{"compound": "atomic H adsorbed on Rh(111) precovered with 1.9 hfac per nm²", "system": "1.57 nm² cell, hfac: hexafluoroacetylacetonate", "method": "optB88-vdW//rev-vdW-DF2", "remark": "the same calculation in rev-vdW-DF2 missed its lab check on clean surfaces; the clean surface's cell may differ in width", "change in E_ads with respect to the pristine surface (positive = less strongly bound) [eV]": 0.07}
{"compound": "hydroxylated monoclinic HfO2(-111), with 2.3 terminal OH and 2.3 bridging OH per nm²", "system": "reaction O-BCl2* + H2O → O-BCl(OH)* + HCl (co-reactant's ligand exchange; following O-H* + BCl3 → O-BCl2* + HCl; the grafted B is bonded to two O of the surface), 1.31 nm² cell", "method": "rev-vdW-DF2//r2SCAN+rVV10", "remark": "not checked against measurements; the reference surface relaxed to a lower form", "reactant E_ad (negative for exothermic adsorption) [eV]": -1.15, "E(separated products) − E(separated reactants) at the best site found [eV]": -0.24}